DFT results

Within DFT (LDA), the tetragonal Y3CBi(100) surface (P4/mbm, #127) (6.9 Å thick film) is found to have a D(E) averaged from about 0.2 eV below to about 0.2 eV above EF of 0.884 states/eV per atom.